Calculated properties

* Lu(NH$_3$)Br$_3$ (P-1, no. 2): r²SCAN+rVV10 average Bader charge of Lu 2.07 e, average Bader charge of N -1.26 e, average Bader charge of H 0.43 e, average Bader charge of Br -0.70 e
* BaRh3BAs (Cmcm): r2SCAN average Bader charge of Ba 1.21 e, average Bader charge of Rh -0.38 e, average Bader charge of B 0.12 e, average Bader charge of As -0.20 e
* YAu$_3$Ga$_3$ (P2$_1$/m, no. 11): r2SCAN average Bader charge of Y 1.77 e, average Bader charge of Au -0.97 e, average Bader charge of Ga 0.38 e
* LaAg$_2$Al$_5$ (Immm, no. 71): r2SCAN average Bader charge of La 1.46 e, average Bader charge of Ag -2.24 e, average Bader charge of Al 0.60 e
* SrBeAsF (P4/nmm, no. 129): r2SCAN average Bader charge of Sr 1.60 e, average Bader charge of Be 1.57 e, average Bader charge of As -2.31 e, average Bader charge of F -0.86 e
* Ba12RhAu6 (R-3): r2SCAN average Bader charge of Ba 1.03 e, average Bader charge of Rh -1.89 e, average Bader charge of Au -1.75 e
* Ba$_4$PtO (Cmcm, no. 63): r2SCAN average Bader charge of Ba 0.80 e, average Bader charge of Pt -1.73 e, average Bader charge of O -1.49 e
* RbNaCaCl4 (Imma): r²SCAN+rVV10 average Bader charge of Rb 0.87 e, average Bader charge of Na 0.89 e, average Bader charge of Ca 1.60 e, average Bader charge of Cl -0.84 e
* Ta3Nb4Ni6 (R-3m): r2SCAN average Bader charge of Ta 0.56 e, average Bader charge of Nb 0.71 e, average Bader charge of Ni -0.75 e
* Hf$_6$Sn$_2$P (P-62m, no. 189): r2SCAN average Bader charge of Hf 0.95 e, average Bader charge of Sn -1.74 e, average Bader charge of P -2.23 e
* Co$_2$Mn$_3$S$_8$ (C2/m, no. 12): r2SCAN average Bader charge of Co 0.84 e, average Bader charge of Mn 1.33 e, average Bader charge of S -0.71 e
* CaFe2SiC (Cmcm): r2SCAN average Bader charge of Ca 1.39 e, average Bader charge of Fe 0.16 e, average Bader charge of Si -0.48 e, average Bader charge of C -1.23 e